Computed values

When Li2Ag2TiS4 in I-42m is calculated with r2SCAN shifted to the HSE06 gap, the no(589 nm) is 2.53 and the index of refraction for c-polarized light (589 nm) is 2.42. When TbHoCl3 in C2/m is calculated with r2SCAN+rVV10 shifted to the HSE06 gap, the n(589 nm) at 14° from the a axis is 1.75, the refractive index n for 589 nm light polarised at 42° to the c axis is 2.53 and the refractive index along the b axis at 589 nm is 3.69. We ran r2SCAN+rVV10 shifted to the HSE06 gap on C5H11NO in P2_1/c, no. 14 and found that its refractive index n for 589 nm light polarised nearly normal to the b–c plane is 1.53, its refractive index along the b axis at 589 nm is 1.55 and its refractive index n for 589 nm light polarised at 6° to the c axis is 1.63. We ran r2SCAN+rVV10 shifted to the HSE06 gap on C30H18N6 in P-1 and found that its refractive index n for 589 nm light polarised nearly perpendicular to (010) is 1.62, its n(589 nm) at 24° from the a axis is 2.06 and its refractive index n for 589 nm light polarised at 25° to the c axis is 2.36. When PrPmV2O8 in I-4m2, no. 119 is calculated with r2SCAN shifted to the HSE06 gap, the no(589 nm) is 1.99 and the index of refraction for c-polarized light (589 nm) is 2.17. When RbCu2(CN)3·H2O in P2_1/c, no. 14 is calculated with r2SCAN+rVV10 shifted to the HSE06 gap, the refractive index n for 589 nm light polarised at 39° to the c axis is 1.72, the n(589 nm) at 35° from the a axis is 1.90 and the refractive index along the b axis at 589 nm is 1.96. We ran r2SCAN+rVV10 shifted to the HSE06 gap on C4H14ClErO9 in C2/c, no. 15 and found that its refractive index along the b axis at 589 nm is 1.55, its n(589 nm) at 39° from the a axis is 1.56 and its refractive index n for 589 nm light polarised at 19° to the c axis is 1.65. When PaHTeSe in R3m is calculated with r2SCAN shifted to the HSE06 gap with spin–orbit coupling, the no(589 nm) is 4.83 and the index of refraction for c-polarized light (589 nm) is 3.81. When Ba2CeSbO6 in C2/m, no. 12 is calculated with r2SCAN+U shifted to the HSE06 gap, the refractive index n for 589 nm light polarised nearly normal to the b–c plane is 1.95, the refractive index along the b axis at 589 nm is 1.95 and the refractive index n for 589 nm light polarised at 7° to the c axis is 1.96. When BaPdF6 in R-3m, no. 166 is calculated with r2SCAN shifted to the HSE06 gap, the no(589 nm) is 1.72 and the index of refraction for c-polarized light (589 nm) is 1.78. When Rb2PbCl4F2 in C2/m, no. 12 is calculated with r2SCAN+rVV10 shifted to the HSE06 gap, the refractive index n for 589 nm light polarised at 49° to the c axis is 1.68, the n(589 nm) at 38° from the a axis is 1.83 and the refractive index along the b axis at 589 nm is 1.88. We ran r2SCAN+rVV10 shifted to the HSE06 gap on CsLi2TeI in I4mm, no. 107 and found that its no(589 nm) is 2.06 and its index of refraction for c-polarized light (589 nm) is 2.07. We ran r2SCAN shifted to the HSE06 gap on K3CeF7 in Cm, no. 8 and found that its n(589 nm) at 15° from the a axis is 1.46, its refractive index n for 589 nm light polarised at 20° to the c axis is 1.47 and its refractive index along the b axis at 589 nm is 1.48. When AuGaS2 in R-3m, no. 166 is calculated with r2SCAN shifted to the HSE06 gap, the no(589 nm) is 2.94 and the index of refraction for c-polarized light (589 nm) is 3.20. We ran r2SCAN shifted to the HSE06 gap on CsAsP2O8 in P-3, no. 147 and found that its no(589 nm) is 1.64 and its index of refraction for c-polarized light (589 nm) is 1.68. When RbInAs in C2/m, no. 12 is calculated with r2SCAN+rVV10 shifted to the HSE06 gap, the index of refraction for c-polarized light (589 nm) is 3.06, the refractive index along the b axis at 589 nm is 3.62 and the refractive index at 589 nm normal to the bc plane is 3.73.